Computed values

Crystal; Symmetry; System; Theory; Remark; Result
Sc5MnCu4(110); No. 123; 9.0 Å thick film; EV93; -; "density of states within about 0.2 eV of the Fermi level 0.923 states/eV per atom; spin polarisation near the Fermi level -10.77 %; largest spin moment on one atom 2.952 μB"
Ba2AuP; No. 139; -; r2SCAN; -; "shear modulus (Hill average) 23.49 GPa; Young's modulus (Hill average) 59.28 GPa; elastic constant C11 71.12 GPa; elastic constant C12 33.80 GPa; elastic constant C13 19.49 GPa; elastic constant C33 85.33 GPa"
ScHCl; R-3m; sheet, 3 layers; vdW-DF-C09; -; density of states within about 0.2 eV of the Fermi level 0.208 states/eV per atom
CrRh2(010); No. 63; 13.7 Å thick film; r²SCAN+rVV10; -; density of states within about 0.2 eV of the Fermi level 1.243 states/eV per atom
K2MgSnTe4; I-42m; (100) surface, 12.8 Å film; PBEsol; -; surface energy 0.21 J/m²
Na2IrF6; P-31m; -; r2SCAN; -; "lattice constant a 5.442 Å; lattice constant c 4.631 Å"
InAl2N2As; No. 8; P-on-N substitution (P_N) (site 1 of 4), substituted fraction x = 1/12; PBEsol; -; density of states within about 0.4 eV of the Fermi level 0.057 states/eV per atom
Sc6PtSe2; No. 189; -; SevenNet-0 (machine-learned potential); -; "shear modulus (Hill average) 28.28 GPa; Young's modulus (Hill average) 77.12 GPa; elastic constant C11 120.4 GPa; elastic constant C12 75.46 GPa; elastic constant C13 75.33 GPa; elastic constant C33 161.4 GPa"
BeAg2SnTe4; I-4; -; BEEF-vdW; -; volume 31.8 Å³ per atom
YSeO3F(010); No. 11; 3.5 Å thick film; rev-vdW-DF2; doubtful: it includes the strain energy of another functional's geometry; surface energy 0.61 J/m²
AuAg4; No. 139; -; PET-OMat-S (machine-learned potential); -; lowest optical phonon at the zone centre (negative if imaginary) 50.72 cm⁻¹
SrAg2Al2; P4/nmm; (110) surface, 6.6 Å film; PBEsol; -; surface energy 0.98 J/m²
Ba6PdAu2Ag; No. 146; neutral Pd on the Au site (Pd_Au) (7-fold site), 30 atoms/cell; PBEsol; -; density of states within about 0.4 eV of the Fermi level 0.675 states/eV per atom
BaNiAuP; P4/nmm; (101) surface, 11.0 Å film; HSE06; doubtful: this k-mesh is coarse for a metal; work function 2.95 eV
HfTi4C5; No. 139; neutral C-site vacancy (V_C) (next to 4 Hf and 2 Ti), 50-atom cell, chemical potentials of the pure elements; PBEsol; -; formation energy 0.66 eV
Ti2V3C4(001); No. 12; 6.3 Å thick film; HSE06; doubtful: it includes the strain energy of another functional's geometry; surface energy 2.44 J/m²
Yb2AgAuIn4; No. 38; -; HSE06; -; calculated band gap 0.00 eV
Mg9LaSc2; No. 12; Zr-on-Sc substitution (Zr_Sc), substituted fraction x = 1/6; r2SCAN; -; "lattice constant a 10.28 Å; lattice constant b 5.936 Å; lattice constant c 10.28 Å; mean distance from the doped site to its 15 nearest neighbours 3.423 Å; change in volume per atom -0.494 %"
V10Co(100); No. 12; 10.4 Å thick film; PBEsol; -; density of states within about 0.2 eV of the Fermi level 1.310 states/eV per atom
Zr4In2N(101); No. 141; 8.7 Å thick film; r2SCAN; -; "mean distance to the nearest neighbour 2.459 Å; distance between the film's outermost nuclei 7.698 Å; shortest distance between two atoms 2.091 Å"
lanthanum yttrium oxide; No. 187; As-on-O substitution (As_O), substituted fraction x = 1/18; HISS; -; "calculated widest gap near the Fermi level 1.982 eV; calculated gap between filled and empty levels 1.982 eV; net spin moment of the cell 1 μB; largest spin moment on one atom 0.525 μB"
Ag2SiS3; Cmc21; Fe substituting for Si, 1 in 6; PBEsol; -; substitution energy 1.54 eV
TiNb3C2P2(11-20); No. 156; 8.1 Å thick film; HSE12s; doubtful: it includes the strain energy of another functional's geometry; surface energy 2.78 J/m²
Hf4Zr8AgAu3; No. 139; -; SevenNet-l3i5 (machine-learned potential); -; formation energy -0.28 eV per atom
ZnCuSn2O6; R3; -; LDA; doubtful: it includes the strain energy of another functional's geometry; formation energy -1.59 eV per atom
Sc2MnRh3(11-20); No. 164; 8.8 Å thick film; AM05; -; work function 3.69 eV
Mg2Hg3Zn2SbTe6; No. 1; two widely spaced dopants; PET-OMAD-S (machine-learned potential); doubtful: the cells may differ in a second way, such as a distortion that only some of them made, so their differences needn't come from the stated change; interaction energy of the pair (negative for attraction) 0.396 eV
Pd8Zn2As; Immm; (001) surface, 13.2 Å film; HSE06; -; calculated band gap 0.00 eV
Ir5Co4(110); No. 139; 11.0 Å thick film; optB88-vdW; "not the ground state; doubtful: it includes the strain energy of another functional's geometry"; surface energy 3.27 J/m²
TaIrCu3Ni; No. 160; -; LAK; doubtful: it includes the strain energy of another functional's geometry; formation energy -0.13 eV per atom
Cs3RbBr4; No. 139; Ba-on-Rb substitution (Ba_Rb), substituted fraction x = 1/5; HSE06; -; "calculated widest gap near the Fermi level 5.153 eV; calculated gap between filled and empty levels 0.000 eV"
Ba2AuN; R3m; (11-20) surface, 6.0 Å film; r2SCAN; -; electron affinity 1.72 eV